Q: What does rev-vdW-DF2 give for diffusion of the Co vacancy along the coincidence interface of B20 CoSi(001) with two sheets of graphene (graphene strained by 0.8% and -3% to fit a 4:15 surface-cell match at 15° rotation) (remark: the same calculation in r2SCAN missed its lab check; an idealized interface; not relaxed in its magnetic state; the saddle's electronic state is unsure; the interface was relaxed in a higher electronic state)?
A: The migration barrier in the easiest direction minus the bulk's is -1.31 eV and the migration barrier in the easiest direction minus the bulk's, plus the segregation energy is -1.85 eV.

Task: estimate the r2SCAN+rVV10 result for a gain peak (mostly the antisymmetric deformation of CH3 bonded to N) in the infrared difference spectrum (after less before, reacting groups only, field normal to the surface, 20 cm-1 line width) of the step NMe2* → MeN=CH2* + H* (earlier: NMe2 is adsorbed alone) on Ru(0001) with no preadsorbed species (simulation cell of 1.0 nm²) (remark: such values missed their lab check in r2SCAN+rVV10; the product may have lower forms).
Answer: harmonic wavenumber 1464 cm-1

Q: What does rev-vdW-DF2 give for the reaction NiCp(NO)* → Ni(cyclo[CCHCHCHCH])(NO)* + H* on Al/Ni-terminated NiAl(110) precovered with 4.3 C2H5 per nm² (A = 0.94 nm²) (remark: this method missed its lab check on clean surfaces' barriers; the layer rearranges into a higher form than its reference, and a lower one may exist; the barrier may be too high, as the path starts above the reactants' lowest state)?
A: The activation barrier from the adsorbed reactant is 1.78 eV.

Task: estimate the DFT-PBEsol result for a kink in the step along [011] on the (100) surface of Cu (space group Fm-3m, No. 225) (using the kinked (11 -2 1) surface without reconstruction, kink separation 7.6 Å, terraces of width 9.3 Å) (remark: the same calculation in r2SCAN+rVV10 missed its lab check; not converged with the slab's thickness or the k-mesh).
Answer: mean distance between thermal kinks (estimated at 25 °C for independent kinks) 29 nm